Task: estimate the LDA (VWN) result for Co4Cu3 (I4/mmm).
Answer: density of states within about 0.2 eV of the Fermi level 1.078 states/eV per atom, spin polarisation near the Fermi level -65.26 % and largest spin moment on one atom 1.522 μB

Task: estimate the r2SCAN meta-GGA result for ordered Hf₀.₇₅Zr₀.₂₅O₂ (I4̄2m) (+2% equibiaxial strain in (001)) (remark: doubtful: two programs disagree under PBEsol).
Answer: lowest optical phonon at the zone centre (negative if imaginary) -48.35 cm⁻¹

Task: estimate the HSE06 hybrid DFT result for Cs₂CeI₆ (cesium cerium iodide) (Fm3̄m).
Answer: calculated smallest direct gap 1.905 eV

Task: estimate the HSE06 hybrid DFT result for PbSi₆C₃ (R3m).
Answer: density of states within about 0.2 eV of the Fermi level 0.116 states/eV per atom